First-principles data

Q: What does r2SCAN give for CaYSi2 in Pmmn (rich: Si)?
A: The γ of the most easily formed face in its most favorable termination at the silicon-rich extreme is 0.56 J/m^2 and the work function of the most stable termination of the lowest-energy facet under the most Si-rich conditions is 2.01 eV.